Simulation summary

| Formula | Symmetry | Method | Result |
|---|---|---|---|
| Ruddlesden-Popper Cd₂Rb₃Cl₇ | - | r2SCAN + spin-orbit coupling | valence spin splitting 0.00 meV; valence spin splitting coefficient α 0.00 eV Å; conduction spin splitting 0.00 meV; conduction spin splitting coefficient α 0.00 eV Å |
| AgHfF6 | Fm-3m | DFT (r2SCAN) | site moments (Ag) 0.65 μB |